Calculated properties

Task: estimate the DFT (r2SCAN) result for intermetallic Y5Pt in C2/m.
Answer: DOS at the Fermi level 0.74 per eV per atom

Q: What does DFT (r2SCAN) give for intermetallic NbV4Fe5 in P4/mmm?
A: The DOS at the Fermi level is 0.77 per eV per atom.

Task: estimate the DFT (r2SCAN) result for intermetallic La3Zn3Al in C2/m.
Answer: DOS at the Fermi level 0.65 per eV per atom

Q: What does DFT (r2SCAN) give for the silver scandium fluoride Ag7ScF12 in R-3?
A: The DOS at the Fermi level is 0.25 per eV per atom.

Q: What does DFT (r2SCAN) give for NiSnGe in F-43m?
A: The DOS at the Fermi level is 0.35 per eV per atom.

Task: estimate the DFT (r2SCAN) result for intermetallic Ag2Ga3 in P-3m1.
Answer: DOS at the Fermi level 0.33 per eV per atom

Task: estimate the DFT (r2SCAN) result for intermetallic Ni2HfGa in P6_3/mmc.
Answer: DOS at the Fermi level 0.56 per eV per atom

Q: What does r²SCAN+U+rVV10 give for the gallium vanadium iodide GaVI4 in P2/m?
A: The DOS at the Fermi level is 0.24 per eV per atom.